Compound, Space group, Case, Method, Remark, Result
amorphous SiOCN with 11% H (modelled as Si40O40N18C10H14), -, "one NH3 molecule, at one cell's lowest site, centred 2.4 Å from the nearest atom of the undisturbed glass, closest contact H to O 2.04 Å", PBE0-D3(BJ) on r²SCAN+rVV10 geometries, not checked against measurements; the glass is a bond-switching model, "solution energy (from the free gas, negative if bound) -0.82 eV"
NiSi, Pnma, W on Si's site, DFT (r2SCAN), not checked against measurements, solution energy (against bulk W and bulk Si) 3.28 eV